Within PBE, SnSi<sub>5</sub> in #156 is found to have a lowest optical phonon at the zone centre (negative if imaginary) of 67.76 cm⁻¹.
Within CHGNet 0.3.0 (machine-learned potential), ordered Si<sub>0.375</sub>Ge<sub>0.625</sub> in #215 (under biaxial strain of -1% in the (001) plane) is found to have a lowest optical phonon at the zone centre (negative if imaginary) of 22.09 cm⁻¹.
Within PET-OMat-S (machine-learned potential), hcp rhodium (at 3 GPa) is found to have a lowest optical phonon at the zone centre (negative if imaginary) of 133.0 cm⁻¹.
Within PET-MAD-S 1.6+D3(BJ) (machine-learned potential), WSSe in #164 (+1.2% [1-100] uniaxial strain) is found to have a lowest optical phonon at the zone centre (negative if imaginary) of 17.01 cm⁻¹.
A two-dimensional structure of WTaS<sub>4</sub> (+1.5% in-plane uniaxial strain perpendicular to the shortest lattice vector) was studied in PBE, where its lowest optical phonon at the zone centre (negative if imaginary) equals 112.7 cm⁻¹.
trigonal barium disilicide in #164 (-4.5% biaxial strain in (0001), no Poisson relaxation) was studied in revPBE, where its lowest optical phonon at the zone centre (negative if imaginary) equals 143.2 cm⁻¹.
Within PET-MAD-S 1.6+D3(BJ) (machine-learned potential), Al<sub>2</sub>GaAs<sub>3</sub> in #156 (under biaxial strain of +1.2% in the (0001) plane) is found to have a lowest optical phonon at the zone centre (negative if imaginary) of 62.60 cm⁻¹.
Within PBEsol, Al3BN4 in P-43m (+3.6% biaxial strain in the (001) plane) is found to have a lowest optical phonon at the zone centre (negative if imaginary) of 317.8 cm⁻¹, a mean electronic relative permittivity of 4.991, a long-wavelength refractive index (mean over directions) of 2.234 and a birefringence (extraordinary less ordinary index) of 0.006.
Within MACE-MPA-0 (machine-learned potential), Ge<sub>2</sub>COS in #9 is found to have a lowest optical phonon at the zone centre (negative if imaginary) of 92.02 cm⁻¹.
Within SevenNet-0 (machine-learned potential), PbGeSi<sub>2</sub>O<sub>8</sub> in #12 is found to have a lowest optical phonon at the zone centre (negative if imaginary) of 77.68 cm⁻¹.
Within PBE, ordered Cd<sub>0.5</sub>Zn<sub>0.5</sub>Te in #156 (under uniaxial strain of -3% in the [11-20] direction, other dimensions fixed) is found to have a lowest optical phonon at the zone centre (negative if imaginary) of 29.19 cm⁻¹.
Within r2SCAN, hcp lithium in #194 is found to have a lowest optical phonon at the zone centre (negative if imaginary) of 122.9 cm⁻¹.
Within SevenNet-0 (machine-learned potential), Zn<sub>6</sub>CdCaS<sub>8</sub> in #111 is found to have a lowest optical phonon at the zone centre (negative if imaginary) of 60.90 cm⁻¹.
Al<sub>8</sub>TaTi<sub>3</sub> in #44 was studied in EAM (force field), where its lowest optical phonon at the zone centre (negative if imaginary) equals 61.14 cm⁻¹.
Within GFN1-xTB (tight binding), AlGaInP<sub>3</sub> in #156 is found to have a lowest optical phonon at the zone centre (negative if imaginary) of 33.58 cm⁻¹.
Within PBE, SnSi<sub>2</sub>Ge<sub>3</sub> in #44 is found to have a lowest optical phonon at the zone centre (negative if imaginary) of 64.35 cm⁻¹.
fluorite-type nickel disilicide (under biaxial strain of +1.2% in the (001) plane) was studied in LDA, where its lowest optical phonon at the zone centre (negative if imaginary) equals 305.4 cm⁻¹.
zinc-blende ZnTe (-3% [110] uniaxial strain) was studied in PBE, where its lowest optical phonon at the zone centre (negative if imaginary) equals 169.2 cm⁻¹.
L12 NbZn3 in Pm-3m was studied in PBEsol, where its lowest optical phonon at the zone centre (negative if imaginary) equals 148.8 cm⁻¹.
Within PET-OMAD-S (machine-learned potential), AuCu3Ge4 in P2/m is found to have a lowest optical phonon at the zone centre (negative if imaginary) of 30.69 cm⁻¹.
Within PET-OMat-S (machine-learned potential), Ge3Sn3C2 in R3m is found to have a lowest optical phonon at the zone centre (negative if imaginary) of 25.23 cm⁻¹.
Within PBE, ReTa in #65 is found to have a lowest optical phonon at the zone centre (negative if imaginary) of 137.1 cm⁻¹.
Sn<sub>3</sub>Cu<sub>2</sub>AuNi<sub>6</sub> in #71 was studied in MACE-MPA-0 (machine-learned potential), where its lowest optical phonon at the zone centre (negative if imaginary) equals 47.16 cm⁻¹.
Within MACE-MPA-0 (machine-learned potential), In<sub>2</sub>Ga<sub>2</sub>SbBi<sub>3</sub> in #6 is found to have a lowest optical phonon at the zone centre (negative if imaginary) of 31.65 cm⁻¹.
ordered PdGe<sub>0.25</sub>Si<sub>0.75</sub> in #6 was studied in PET-OMat-S (machine-learned potential), where its lowest optical phonon at the zone centre (negative if imaginary) equals 81.32 cm⁻¹.
Within r2SCAN, GeSi3 in P-4m2 (+2% biaxial strain in the (100) plane) is found to have a lowest optical phonon at the zone centre (negative if imaginary) of 138.3 cm⁻¹.
Within PW91, a sheet of BN (+1.6% biaxial strain in its plane) is found to have a lowest optical phonon at the zone centre (negative if imaginary) of 812.6 cm⁻¹.
Within GFN1-xTB (tight binding), ordered Sn<sub>0.125</sub>Si<sub>0.375</sub>Ge<sub>0.5</sub> in #25 is found to have a lowest optical phonon at the zone centre (negative if imaginary) of 47.08 cm⁻¹.
Ag3Sn in I4/mmm was studied in PET-OMat-S (machine-learned potential), where its lowest optical phonon at the zone centre (negative if imaginary) equals 77.09 cm⁻¹.
GaInPSb in #25 was studied in PBE, where its lowest optical phonon at the zone centre (negative if imaginary) equals 56.35 cm⁻¹.
Within PBEsol, alpha-lead fluoride in #62 (under biaxial strain of +2.4% in the (001) plane) is found to have a lowest optical phonon at the zone centre (negative if imaginary) of 25.69 cm⁻¹, a mean electronic relative permittivity of 3.648 and a long-wavelength refractive index (mean over directions) of 1.910. In experiments on unstrained PbF2 (Pnma), the refractive index is 1.847 (at 589 nm, 9-coordinate polymorph). In experiments on unstrained PbF2 (fluorite, Fm-3m), the electronic permittivity is 2.9 (approximate value).
TiPbO<sub>2</sub>Te in #123 was studied in SevenNet-l3i5 (machine-learned potential), where its lowest optical phonon at the zone centre (negative if imaginary) equals -516.0 cm⁻¹.